| Compound | Symmetry | System | Functional | Remark | Specific surface energy [J/m2] |
|---|---|---|---|---|---|
| As$_{2}$Co$_{2}$Ni$_{3}$ (010) surface | Ibam | t$_{film}$ = 11.0 Å | PBEsol | - | 2.33 |
| Pd$_{2}$Si$_{2}$Sr (100) surface | I4/mmm | t$_{film}$ = 10.7 Å | SevenNet-l3i5 (machine-learned potential) | - | 0.79 |
| Ag$_{2}$F$_{5}$ (110) surface | C2/c | t$_{film}$ = 9.6 Å | HSE06 | doubtful: it includes the strain energy of another functional's geometry | -0.21 |
| PdSn (10$\bar{1}$0) surface | P6$_{3}$/mmc | t$_{film}$ = 14.1 Å | HSE06 | doubtful: it includes the strain energy of another functional's geometry | 0.96 |